Computed values

At the RPBE//rev-vdW-DF2 level, atomic Cl adsorbed on Al-terminated Ni2Al3(10-11) (remark: the same calculation in rev-vdW-DF2 missed its lab check on binding energies) shows a harmonic free energy of adsorption at 10 Pa (200 °C) of -3.01 eV, a harmonic free energy of adsorption at 10 Pa (300 °C) of -2.81 eV and a harmonic free energy of adsorption at 10 Pa (400 °C) of -2.60 eV.
According to rev-vdW-DF2, SiI3N(C(CH3)(NCH3))(CH3) adsorbed on Ni/Si-terminated NiSi(010) (axes b < a < c) (remark: this method missed its lab check on binding energies; a lower, chelated state may have been missed) has a harmonic free energy of adsorption at 10 Pa (200 °C) of -0.27 eV, a harmonic free energy of adsorption at 10 Pa (300 °C) of 0.08 eV and a harmonic free energy of adsorption at 10 Pa (400 °C) of 0.43 eV.
At the optB88-vdW//rev-vdW-DF2 level, SiCl4 adsorbed on Ni(111) (remark: the same calculation in rev-vdW-DF2 missed its lab check on binding energies) shows a harmonic free energy of adsorption at 10 Pa (200 °C) of 0.60 eV, a harmonic free energy of adsorption at 10 Pa (300 °C) of 0.83 eV and a harmonic free energy of adsorption at 10 Pa (400 °C) of 1.05 eV.
At the optB88-vdW//rev-vdW-DF2 level, Cu(P(CH3)3)(acac) adsorbed on Al/Cu-terminated η2-CuAl(001) (axes b < c < a) (acac: acetylacetonate) (remark: the same calculation in rev-vdW-DF2 missed its lab check on binding energies) shows a harmonic free energy of adsorption at 10 Pa (200 °C) of -2.03 eV, a harmonic free energy of adsorption at 10 Pa (300 °C) of -1.73 eV and a harmonic free energy of adsorption at 10 Pa (400 °C) of -1.43 eV.
At the RPBE//rev-vdW-DF2 level, AlCl3* on Al/Cu-terminated θ-CuAl2(101) (remark: the same calculation in rev-vdW-DF2 missed its lab check on binding energies) shows a harmonic free energy of adsorption at 10 Pa (200 °C) of 0.43 eV, a harmonic free energy of adsorption at 10 Pa (300 °C) of 0.67 eV and a harmonic free energy of adsorption at 10 Pa (400 °C) of 0.91 eV.
According to r²SCAN+rVV10//rev-vdW-DF2, Al(N(CH3)2)2I adsorbed on Al-terminated D023-ZrAl3(110) (remark: the same calculation in rev-vdW-DF2 missed its lab check on binding energies; some starts fell apart, so it may be short-lived) has a harmonic free energy of adsorption at 10 Pa (200 °C) of -1.64 eV, a harmonic free energy of adsorption at 10 Pa (300 °C) of -1.31 eV and a harmonic free energy of adsorption at 10 Pa (400 °C) of -0.99 eV.